Task: estimate the r²SCAN+rVV10 result for orthorhombic RbO(011) covered by cubic Pd(100) (remark: this method failed a lab check: work of separation).
Answer: work of separation 0.65 J/m²

Task: estimate the r²SCAN+rVV10 result for tetragonal CdZnTe₂(100) [zincblende (110)] covered by cubic Si(110).
Answer: work of separation 1.29 J/m², shortest distance across 2.33 Å and interface dipole 0.61 eV

Task: estimate the r²SCAN+rVV10 result for hexagonal GaN(10-10) covered by orthorhombic Si₂N₂O(110).
Answer: work of separation 1.67 J/m², shortest distance across 1.83 Å and interface dipole 0.94 eV

Task: estimate the r²SCAN+rVV10 result for SnSe(010) (Cmcm) covered by cubic Cu(111) (remark: this method failed a lab check: work of separation).
Answer: work of separation 1.13 J/m²

Task: estimate the r²SCAN+rVV10 result for Ta(110) on a K2NiF4-type Sr₂TiO₄(001) substrate (remark: this method failed a lab check: a work of adhesion's change between two substrates).
Answer: work of separation 1.55 J/m², work of adhesion (at most twice the metal's surface energy) 1.55 J/m² and contact angle 117 degrees

Task: estimate the r²SCAN+rVV10 result for tetragonal MgF₂(110) covered by tetragonal InGaAs₂(100) [zincblende (110)].
Answer: work of separation 0.31 J/m², shortest distance across 2.41 Å and interface dipole 0.05 eV

Q: What does r²SCAN+rVV10 give for hexagonal LaSeF(0001) covered by monoclinic As₂Te₃(001)?
A: The work of separation is 0.37 J/m², the shortest distance across is 2.89 Å and the interface dipole is 0.41 eV.

Task: estimate the r²SCAN+rVV10 result for cubic CdSe(110) covered by monoclinic NdSe₂(100).
Answer: work of separation 0.69 J/m², shortest distance across 2.72 Å and interface dipole -0.09 eV

Q: What does r²SCAN+rVV10 give for cubic SrN₂O₆(100) covered by tetragonal ZrO₂(001)?
A: The work of separation is 0.65 J/m², the shortest distance across is 2.43 Å and the interface dipole is -0.33 eV.

Task: estimate the r²SCAN+rVV10 result for TiO₂(101) (I4₁/amd) covered by trigonal Ge₂Sb₂Te₅(0001).
Answer: work of separation 0.28 J/m², shortest distance across 3.06 Å and interface dipole -0.61 eV

Q: What does r²SCAN+rVV10 give for tetragonal HfSiO₄(110) covered by cubic BaMoO₃(100) (remark: this method failed a lab check: work of separation)?
A: The work of separation is 1.12 J/m².

Q: What does r²SCAN+rVV10 give for tetragonal CdZnTe₂(112) [zincblende (110)] covered by tetragonal CdSnAs₂(110), lattice match 2?
A: The work of separation is 0.99 J/m², the shortest distance across is 2.42 Å and the interface dipole is -0.03 eV.

Q: What does r²SCAN+rVV10 give for Hf(0001) on a β-YF3-type YF₃(111) substrate (remark: this method failed a lab check: a work of adhesion's change between two substrates)?
A: The work of separation is 1.28 J/m², the work of adhesion (at most twice the metal's surface energy) is 1.28 J/m² and the contact angle is 114 degrees.

Q: What does r²SCAN+rVV10 give for Nb(110) on a FeSi-type CoSi(110) substrate (remark: this method failed its lab check)?
A: The work of separation is 3.98 J/m², the work of adhesion (at most twice the metal's surface energy) is 3.98 J/m² and the contact angle is 53 degrees.

Task: estimate the r²SCAN+rVV10 result for P42/nmc ZrO2(100) on Pna21 BeSiN2(010).
Answer: work of separation 2.24 J/m², shortest distance across 1.64 Å and interface dipole -1.81 eV

Task: estimate the r²SCAN+rVV10 result for P4/mmm TiAl(001) on P21/c La2SiO5(010) (remark: this method failed a lab check: work of separation).
Answer: work of separation 1.61 J/m²